Calculations on cubic CdCl6Cs2Sn (No. 225) with r²SCAN+rVV10 yield a calculated min. direct gap of 2.86 eV and a calculated energy gap including spin-orbit interaction of 2.06 eV. With r2SCAN meta-GGA, we obtain for tetragonal AlGa4La2Ni3 (No. 115) an EFG V_zz (La) of 6.30 ×10²¹ V/m², a quadrupole asymmetry parameter for lanthanum of 0.25, a modulus of the lanthanum nuclear quadrupole coupling e²Qq/h of 31.4 MHz, a highest La NQR frequency of 6.68 MHz, an EFG V_zz (Al) of -1.32 ×10²¹ V/m² and a quadrupole asymmetry parameter for aluminum of 0.00.